Crystal, Symmetry, System, Method, Remark, Result
rhombohedral CMn2Zn(11-20) surface, "R3m, rhombohedral", 5.6 Å thick layer, PBEsol, -, DOS near EF (about ±0.2 eV) 0.480 states/eV per atom; spin polarisation near the Fermi level 6.23 %; maximum local spin moment 2.439 Bohr magnetons
Pd10CdNi, C2/m, -, PBEsol, -, calculated electronic band gap 0.0 eV
rhombohedral BaCa2In2Mg2, "R-3m, rhombohedral", "Sn_In, 1 of 8 replaced", PBEsol, -, DOS near EF (about ±0.4 eV) 0.587 states/eV per atom
Ti4Ru5Ga, P4/mmm, "(110) surface, 6.5 Å film", HSE06, doubtful: it includes the strain energy of another functional's geometry, surface energy 2.9 J/m2
monoclinic KS3Tl, "Cc, monoclinic", "N_S (next to 2 S), 1 of 18 replaced", PBEsol, -, unit cell dimension a 6.969 Å; unit cell dimension b 10.30 Å; lattice parameter c 7.092 Å; average distance from the dopant site to its 2 nearest neighbors 1.700 Å; volume change per atom 0.161 %
monoclinic C3Hf2Nb2(001) surface, "C2/m, monoclinic", 5.3 Å thick layer, r2SCAN+SOC, -, DOS near EF (about ±0.2 eV) 0.634 states/eV per atom
GdAgSi, P-62m, -, PBEsol, -, formation energy -0.6 eV/atom
wurtzite MgS, P63mc, "(11-20) surface, 14.1 Å film", LDA, -, ionization potential 6.7 eV
tetragonal Au2RhSc3(110) surface, "P4/mmm, tetragonal", 9.3 Å thick layer, HSE06, doubtful, DOS near EF (about ±0.2 eV) 0.495 states/eV per atom
BaNi2Si, R-3m, "(10-10) surface, 11.6 Å film", r2SCAN, -, work function Φ 3.0 eV
tetragonal Cu4Pt(001) surface, "I4/m, tetragonal", 3.7 Å thick layer, HSE06, -, DOS near EF (about ±0.2 eV) 0.230 states/eV per atom
rhombohedral B2CNp, "R-3m, rhombohedral", "F_B, 1 of 12 replaced", PBEsol, -, unit cell dimension a 6.636 Å; lattice parameter c 10.51 Å; average distance from the dopant site to its nearest neighbor 1.493 Å; volume change per atom 3.554 %
trigonal Ba2Bi2Se5, "P-3m1, trigonal", "Bi_Se^× (next to 6 Ba), cell size N_atoms = 36", LDA, -, M_tot per cell 0.919 Bohr magnetons
In2GaTe2Se, C2, "S substituting for Se, 1 in 5", r2SCAN+D3(BJ)-ATM+SOC, -, DOS near EF (about ±0.4 eV) 0.376 states/eV per atom
LaY3Ga4, P4/mmm, "Al substituting for Ga, 1 in 16", PBEsol, -, ΔE_sub 0.5 eV
tetragonal AuPdPtTi(100) surface, "I-4m2, tetragonal", 3.9 Å thick layer, mBEEF, doubtful: it includes the strain energy of another functional's geometry, surface energy 1.7 J/m2
tetragonal AuCu6Pt, "P4/mmm, tetragonal", -, SOGGA, -, DOS near EF (about ±0.4 eV) 0.289 states/eV per atom
orthorhombic CdMg6Pt8Zn, "Cmmm, orthorhombic", -, HLE17, -, calculated electronic band gap 0.0 eV
rhombohedral scandium iodide, "R-3, rhombohedral", "2D slab, 1 layer thick", HISS, -, calculated smallest direct gap 3.889 eV
V3CrAl2C2, P3m1, "(11-20) surface, 4.3 Å film", SevenNet-l3i5 (machine-learned potential), -, surface energy 2.6 J/m2
monoclinic Co3CsO6, "C2/m, monoclinic", -, r2SCAN, -, formation energy -1.4 eV/atom
orthorhombic CaMgSe2, "Amm2, orthorhombic", -, HSE06, doubtful: the cell and its end members may not have kept one structure, mixing enthalpy with respect to P63mc MgSe and P63mc CaSe 47.51 meV/atom
ScInZnSe3, P21/m, -, PBEsol, -, cell volume per atom 24 Å³ per atom
tetragonal Cl6K2LiSc, "I4/m, tetragonal", -, MACE-MPA-0+D3(BJ) (machine-learned potential), -, formation energy -2.3 eV/atom